Calculations on orthorhombic La2Cu2Cd (Immm) with optB88-vdW yield an atomic volume of 23.4 A^3/atom.